DFT-PBEsol run on La4S2TeSeH4 in C2/m, no. 12, +0.75% equibiaxial strain in (010) finished: εs = 15.3
DFT-HSE06 run on MgZn3Ge2O8 in R-3m, no. 166 finished: computed band gap = 3.68 eV
DFT-HSE06 run on K2HfF4BrCl in Cm, no. 8 (remark: doubtful) finished: harmonic average of the effective mass of holes over crystal directions = 8.444 mₑ
optB88-vdW run on MgPt2In in I4/mmm, no. 139 finished: Debye temperature derived from elastic moduli = 255.1 K
AM05 run on In2Ga2PSbAs2 in Pm finished: atomic volume = 26.3 Å^3/atom
DFT-PBEsol run on BaAu2Sn2 in I4/mmm, no. 139 finished: density of states within about 0.2 eV of the Fermi energy = 0.454 states/eV per atom
DFT-r2SCAN run on CoIrGe2 in Pmn21, no. 31, +2% uniaxial deformation along [010] finished: atomic volume = 14.4 Å^3/atom
MACE-MPA-0 (machine-learned potential) run on ZrPtZn2 in Cmcm, no. 63 (remark: doubtful: it relaxed to a cell whose proportions differ from the given one's by over 8%) finished: bulk modulus B0 = 116 GPa
DFT-r2SCAN run on La2EuCaMg2 in I4/mmm, no. 139 finished: ΔHf = -0.06 eV/atom
DFT-HSE06 run on HfNb4Mo in Amm2, no. 38 finished: density of states within about 0.4 eV of the Fermi energy = 0.888 states/eV per atom, max. Γ phonon freq. (computed cell) = 224.3 cm^-1, energy relative to the composition-weighted average of Hf5Mo and Nb5Mo in their Cmmm forms = 49.68 meV per atom
DFT-PBEsol run on Mg2ScSn in P4/mmm, no. 123, at a pressure of 4 GPa (remark: without LO-TO splitting) finished: highest phonon wavenumber at q = 0 (without LO–TO splitting) = 296 cm^-1
PET-OMat-S (machine-learned potential) run on Al8As3N5 in I-4m2, no. 119 finished: bulk modulus B0 = 117 GPa